According to BEEF-vdW, HfWSi (Pnma) has a density of states within about 0.4 eV of the Fermi energy of 0.401 states/eV per atom.